DFT results

Formula & Space group & Case & Functional & Formation energy [eV atom⁻¹] & experiment \\
\hline
rhombohedral Rb$_2$PbMo$_2$O$_8$ & R$\bar{3}$m & - & r2SCAN & -2.12 & - \\
orthorhombic ordered Cs$_{0.5}$Na$_{0.5}$H & Cmcm & - & r2SCAN & -0.25 & - \\
orthorhombic AgAuBr$_4$ & Ibam & NSP calculation & r²SCAN+rVV10 & -0.24 & - \\
BeSO4·4H2O & I-4c2 & - & r²SCAN+rVV10 & -1.40 & formation enthalpy -571.5 kcal/mol for BeSO4(H2O)4 (298 K) \\
trigonal KInBr$_3$ & P$\bar{3}$ & - & r²SCAN+rVV10 & -1.38 & - \\
monoclinic Co(BF$_4$)F & C2/c & - & r²SCAN+U & -2.75 & - \\
monoclinic ThCI & C2/m & - & r²SCAN+rVV10 & -1.03 & - \\
rhombohedral MnCr$_3$Te$_6$ & R$\bar{3}$ & - & PBE & -0.19 & - \\